BaLa5Ga3 (space group Pnma)
functional: r2SCAN
volume: 33.3 Å³/atom

YPdGe (space group Pmmn, #59)
functional: r2SCAN
shear modulus: 52 GPa
Young's modulus: 135 GPa